Simulation summary

Task: estimate the r2SCAN result for a neutral Ge vacancy in Sr2ZnGeN (P-1) (30-atom cell, from the pure elements).
Answer: E<sub>form</sub> 0.26 eV

Task: estimate the PBEsol result for the Rb<sub>i</sub><sup>×</sup> defect in hcp rubidium (P6<sub>3</sub>/mmc, no. 194) (36-atom cell, μ<sub>i</sub> = μ<sub>i</sub>(pure element)).
Answer: E<sub>form</sub> 0.63 eV